{"compound": "Bi3GeSbTe7", "space_group": "P3m1", "system": "(0001)-plane biaxial strain: -3%", "method": "rev-vdW-DF2", "energy relative to the unstrained cell [meV/atom]": 13.58, "mean in-plane stress, positive in tension [GPa]": -2.197}
{"compound": "SrPbNb2O6", "space_group": "P4/mmm", "system": "+3% biaxial strain in the (001) plane, other dimensions held", "method": "SevenNet-l3i5 (machine-learned potential)", "energy relative to the unstrained cell [meV/atom]": 29.21, "mean in-plane stress, positive in tension [GPa]": 10.65}
{"compound": "Al3Ga2PSb4", "space_group": "R3m", "system": "+2% biaxial strain in (0001), no Poisson relaxation", "method": "DFT (r2SCAN)", "energy relative to the unstrained cell [meV/atom]": 9.345, "mean in-plane stress, positive in tension [GPa]": 2.670}
{"compound": "Mg3ZnO4", "space_group": "Pm-3m", "system": "+3.6% shear strain between [001] and [110]", "method": "RPBE", "energy relative to the unstrained cell [meV/atom]": 4.853, "shear stress [GPa]": 4.340}
{"compound": "2H-gallium monophosphide", "system": "applied [11-20]–[0001] shear of +3.6%", "method": "GFN1-xTB (tight binding)", "energy relative to the unstrained cell [meV/atom]": 2.894, "shear stress [GPa]": 1.151}
{"compound": "AsGa2P", "space_group": "Pmn21", "system": "(001)-plane biaxial strain: -1%", "method": "PET-OMat-S (machine-learned potential)", "energy relative to the unstrained cell [meV/atom]": 1.611, "mean in-plane stress, positive in tension [GPa]": -1.177}
{"compound": "Zn6CN2Te", "space_group": "Pmn21", "system": "+1.2% biaxial strain in the (100) plane", "method": "PET-MAD-S 1.6 (machine-learned potential)", "energy relative to the unstrained cell [meV/atom]": 1.162, "mean in-plane stress, positive in tension [GPa]": 0.895}
{"compound": "Bi2Se3 (bismuth triselenide)", "space_group": "Pnma", "system": "-2.4% biaxial strain in (010), no Poisson relaxation", "method": "PBE+D3(BJ)", "energy relative to the unstrained cell [meV/atom]": 9.143, "mean in-plane stress, positive in tension [GPa]": -2.424}
{"compound": "CoMnNi2", "space_group": "Pmmm", "system": "uniaxial [001] strain of -1%", "method": "MEAM (force field)", "energy relative to the unstrained cell [meV/atom]": 0.717, "uniaxial stress, positive in tension [GPa]": -2.064}
{"compound": "C3N3Ru2Ta4", "space_group": "P-62m", "system": "+3% biaxial strain in (10-10), no Poisson relaxation", "method": "PET-OMAD-S (machine-learned potential)", "energy relative to the unstrained cell [meV/atom]": 40.58, "mean in-plane stress, positive in tension [GPa]": 19.06}
{"compound": "AlAsGaSb", "space_group": "R3m", "system": "uniaxial [0001] strain of -2%", "method": "DFT-LDA", "energy relative to the unstrained cell [meV/atom]": 3.776, "uniaxial stress, positive in tension [GPa]": -2.284}
{"compound": "Al4NiRu", "space_group": "I4/mmm", "system": "(001)-plane biaxial strain: -0.5%", "method": "PET-OMat-S (machine-learned potential)", "energy relative to the unstrained cell [meV/atom]": 0.699, "mean in-plane stress, positive in tension [GPa]": -1.388}
{"compound": "Ba3O9SnTi2", "space_group": "Cmmm", "system": "uniaxial [100] strain of +2.4%", "method": "SevenNet-0 (machine-learned potential)", "energy relative to the unstrained cell [meV/atom]": 5.700, "uniaxial stress, positive in tension [GPa]": 5.511}
{"compound": "T2-B2SiV5", "system": "(100)-plane biaxial strain: -1.6%", "method": "PET-OMat-S (machine-learned potential)", "energy relative to the unstrained cell [meV/atom]": 9.166, "mean in-plane stress, positive in tension [GPa]": -8.359}
{"compound": "GeSi7", "space_group": "P-43m", "system": "+2.4% biaxial strain in (001), no Poisson relaxation", "method": "DFT (r2SCAN)", "energy relative to the unstrained cell [meV/atom]": 15.43, "mean in-plane stress, positive in tension [GPa]": 4.840}
{"compound": "HfO4Zr", "space_group": "P21/c", "system": "uniaxial [001] strain of -2.25%", "method": "DFT (PBEsol)", "energy relative to the unstrained cell [meV/atom]": 3.405, "uniaxial stress, positive in tension [GPa]": -3.737}